Computed values

According to PET-OMAD-S (machine-learned potential), ordered BaS$_{0.8}$Te$_{0.2}$ (space group I4/m, tetragonal) has a formation energy of -2.01 eV per atom.
At the r2SCAN+D3(BJ) level, BiSb$_3$Se$_8$ (space group P1, triclinic) shows a formation energy of -0.25 eV per atom.